Computed values

Within ωB97M-V/SMD//B3LYP-D4 with no outer waters, aqueous [Mn(H2O)6]²⁺ (octahedral, sextet) is found to have a Wiberg index of the manganese–water bond of 0.15.